| formula | space group | case | functional | result |
|---|---|---|---|---|
| Cs3BiTe3 | P213 | - | r²SCAN+rVV10 | shear modulus of elasticity 5 GPa; tensile modulus 12 GPa |
| Ga2HfO5 | C2/m | temperature: 300 | r2SCAN | lattice thermal conductivity κ_L in the c direction at room temperature from the phonon BTE with the r2SCAN functional 6.15 W/(m·K) |
| Pd₂BeB | Amm2 | - | PBEsol | formation energy per atom -0.32 eV/atom |
| GdAlWO₆ | Pna2₁ | - | HSE06 | theoretical minimum vertical gap between the valence and conduction bands 4.91 eV |
| HfAs₂S₂ | R-3m | - | r²SCAN+rVV10 | crystallographic density D_x 5.43 g/cc; cohesion energy 4.87 eV/atom |
| Ba10Ru6O31 | P31m | temperature: 300 | Boltzmann equation in r²SCAN | mean phonon Γ/ω (r2SCAN, 300 K) 2.8 %; proportion of the phonon thermal conductivity due to interband tunnelling at room temperature in r2SCAN 23 % |
| Pd₇Ga₂O₁₀ | P2/m | gap: HSE06 | Meep, on r²SCAN | mask-induced best-focus difference between two pitches 7.2 nm; dense L/S contrast of the mask 99.5 % |
| HoYRu₂B₄ | Amm2 | - | r²SCAN with the coupling to phonons | r2SCAN Sommerfeld coefficient 7.24 mJ/(mol K²) |
| Fe₂ZnGa₅ | P4₂/m | - | r2SCAN | crystallographic density D_x 6.94 g/cc; E_hull (compound itself excluded from the hull) 31 meV per atom; cohesion energy 3.19 eV/atom |
| NiPd₂P₄S₂(100) surface | P2₁/c | spin-paired calculation | r²SCAN+rVV10 | E_vac − E_VBM 5.71 eV |
| Sr₂TiWN₄ | P4mm | - | r2SCAN | energy width ΔE of the transparent range above the lowest plasmon resonance 0.00 eV; width of the spectral range with hyperbolic behavior 0.65 eV; metric chroma (C*) 29; L* 61; a* 1; b* value 29 |
| WMo₃As₈Te₈ | P3m1 | carriers: holes, per-atom: 0.1 | r2SCAN | r2SCAN superconducting transition temperature at a doping of 0.1 holes per atom 8.5 K; r2SCAN superconducting transition temperature from anisotropic theory with 0.1 holes per atom 11.8 K; λ (r2SCAN, 0.1 holes/atom) 1.61; logarithmic average phonon frequency ω_log at 0.1 holes per atom in r2SCAN 5.4 meV |
| Ta₆Nb₄O₇ | I4/mmm | - | r²SCAN, with independent particles | extinction coefficient κ of the film at a wavelength of 193 nm 2.12; optical constant n of the film at a wavelength of 193 nm 1.73; thickness for OD 3 at 193 nm 51 nm |
| aluminum metaborate | P6₃/m | - | GW (G0W0 from r²SCAN) | theoretical band gap 9.89 eV |
| Ba2TiO4 | P21/c | - | r2SCAN | total magnetic moment per atom 0.00 μB/atom |
| AgSn₂P₃(110) surface | Cmc2₁ | - | r²SCAN+rVV10 | γ_surf 0.66 J/m² |
| Ba2BiGaO6 | Fm-3m | - | r2SCAN | total magnetic moment per atom 0.00 μB/atom |
| Ba₃Nb₆Si₄O₂₆ | P31m | - | HSE06 | theoretical band gap 4.34 eV |
| delafossite LaCuO₂ | R-3m | temperature: 300 | Boltzmann equation in r²SCAN | lattice thermal conductivity (κ_xx + κ_yy + κ_zz)/3 at room temperature in r2SCAN 15.2 W/(m·K); r2SCAN BTE phonon thermal conductivity κ_ph in the direction of poorest heat conduction at room temperature 12.62 W/(m·K); lattice thermal conductivity anisotropy ratio κ_max/κ_min at room temperature (BTE, r2SCAN) 1.60; mean relative spectral width of the phonon modes at room temperature from Boltzmann transport theory at the r²SCAN level 2.58 %; Wigner coherence term as a fraction of the total lattice thermal conductivity at room temperature (r2SCAN, Boltzmann transport) 1.00 % |
| BaSrHgSn | P4/nmm | - | r2SCAN | crystallographic density D_x 6.47 g/cc; E_hull (compound itself excluded from the hull) -5 meV per atom; cohesion energy 2.64 eV/atom |
| In₃Se₂S₂ | R-3m | - | r²SCAN+rVV10, for the best-conducting or the mean polarisation | ħω at interband Im ε = 1 (best-conducting or mean polarization) 1.99 eV; lowest plasmon excitation energy (polarization-averaged or polarized along the best-conducting direction) 1.34 eV |
| MgGa₂GeN₄(120) surface | Pmn2₁ | - | r2SCAN | γ_surf 1.87 J/m² |
| HfPo₂O₆ | Immm | - | HSE06 | theoretical minimum vertical gap between the valence and conduction bands 3.44 eV; theoretical E_g (with SOC) 2.44 eV; crystallographic density D_x 10.32 g/cc; E_hull (compound itself excluded from the hull) 109 meV per atom |
| Cs₂PbF₆ | P-3m1 | - | r²SCAN0 | mean atomic volume 19.7 Å³/atom |